manganese monoxide in #215
functional: r2SCAN+U, by a search for non-collinear orders
net moment μ_net with unconstrained spin directions: 2.50 μB per formula unit

Zn3Fe2O6 in #160
functional: r2SCAN+U, by a search for non-collinear orders
net moment μ_net with unconstrained spin directions: 0.00 μB per formula unit

KMnRhS3 in R3m
functional: r2SCAN, by a search for non-collinear orders
net moment μ_net with unconstrained spin directions: 0.00 μB per formula unit

trimanganese silicide in #221
functional: r2SCAN, by a search for non-collinear orders
net moment μ_net with unconstrained spin directions: 3.77 μB per formula unit